Calculated properties

| Compound | Space group | Case | Method | Effective polar-optical-phonon (POP) energy [meV] | P-wave modulus M as provided to AMSET [GPa] |
|---|---|---|---|---|---|
| TiGeO4 | I41md | temperature: 300, carriers: electrons, doping: 19 | r2SCAN meta-GGA | 71 | 405 |